{"compound": "O2SnZn", "space_group": "P4mm", "system": "at 2 GPa", "method": "B3LYP", "theoretical band gap [eV]": 2.49}
{"compound": "ordered Ta0.5Nb0.5P", "space_group": "Imm2", "method": "DFT (PBEsol)", "distance from phosphorus to the furthest atom in its first coordination sphere [Å]": 2.523}